First-principles data

formula, symmetry, functional, result
PbZnBP2O9, P-1, r²SCAN shifted to the HSE06 gap, calculated blueshift of the absorption onset from the bandgap 0.08 eV; direct absorption onset at α = 10 μm⁻¹ 7.00 eV; 589 nm absorption coefficient due to k-conserving transitions 0.00 per μm; photovoltaic efficiency limit of a 0.5 μm film from direct optical transitions 8.7 %
C4H8Cl4O2Te, No. 63, r²SCAN+rVV10, energy spacing of the two uppermost valence bands 0.19 eV
Ag5Pb2O6, No. 162, r²SCAN, stiffness matrix element C11 130 GPa; stiffness matrix element C12 84.6 GPa; stiffness matrix element C13 86.8 GPa; stiffness matrix element C33 206 GPa; stiffness matrix element C44 8.6 GPa; stiffness matrix element C15 -0.7 GPa
LaPtBi, No. 186, r²SCAN+rVV10, lightness in the CIE L*a*b* color space 78; CIE a* 1; CIELAB yellow-blue coordinate b* 10; C* 10
AlTi2O4, No. 82, r²SCAN+U, m_e* 2.30 m_e
TiV3Ga2, No. 12, r²SCAN, magnetization M 0.00 μB per atom
Ag5Au, No. 38, r²SCAN, formation enthalpy -0.03 eV/atom
Y2NiPt3Ge4, No. 115, r²SCAN, K_0 140 GPa
SrCa2, No. 63, r²SCAN, minimum Ca–Ca interatomic distance 4.02 Å; d_NN(Sr–Ca) 4.05 Å
La2IrCuC, No. 123, r²SCAN, stiffness matrix element C11 171 GPa; stiffness matrix element C12 42.9 GPa; stiffness matrix element C13 39.0 GPa; stiffness matrix element C33 389 GPa; stiffness matrix element C44 21.1 GPa; stiffness matrix element C66 28.0 GPa
CaAu2Ga2, No. 139, r²SCAN, Ca 3d PDOS at E_F (states/eV/Ca atom) 0.44; Au 5d PDOS at E_F (states/eV/Au atom) 0.11; Ga 4s PDOS at E_F (states/eV/Ga atom) 0.066; Ga 4p PDOS at E_F (states/eV/Ga atom) 0.52
RbPaF6, No. 67, r²SCAN+rVV10, E_hull 123 meV/atom; cohesive energy 5.42 eV/atom; theoretical density 4.85 g/cm3; formation energy per atom including spin-orbit coupling -3.805 eV/atom